Simulation summary

compound, system, functional, remark, mean ΔE_rxn per molecule [eV], reaction energy for re-adsorption of the most weakly bound molecule [eV]
non-crystalline Al₂O₃ with 7.2 surface OH groups per square nanometer, "full inhibitor layer of pinacolborane (bound by HBpin + H* → BC6H12O2* + H2), 1.11 nm² slab cell, inhibitor loading 2.7 molecules/nm²", HSE06-D3(BJ)//r2SCAN+rVV10, r2SCAN+rVV10 missed its lab check on layers' densities and losses; one patch of a glass that a learned potential made; the slab has a lower form, -1.63, -1.44
a-Si₃N₄ slab terminated by NH₂ (4.3 nm⁻²) and NH (4.3 nm⁻²), "full inhibitor layer of trichloro(propyl)silane (bound by Si(nPr)Cl3 + H* → SiC3H7Cl2* + HCl), 1.16 nm² slab cell, inhibitor loading 2.6 molecules/nm²", rev-vdW-DF2//r2SCAN+rVV10, r2SCAN+rVV10 missed its lab check on layers' densities and losses; one patch of a glass that a learned potential made; sensitive to the site; the slab has a lower form, -0.20, 0.01
(110) face of molybdenum with a half monolayer of atomic oxygen adsorbed in threefold hollow positions (2×1 periodicity), "full inhibitor layer of (dimethylamino)trimethylsilane (bound by SiMe3(NMe2) → SiC3H9* + C2H6N*), 1.82 nm² slab cell, inhibitor loading 1.1 molecules/nm²", optB88-vdW//r2SCAN+rVV10, r2SCAN+rVV10 missed its lab check on layers' densities and losses; sensitive to the site, -2.10, -2.09